Simulation summary

compound, space group, functional, formation energy [eV/atom]
Sr3NF3, P21/m, DFT (r2SCAN), -2.97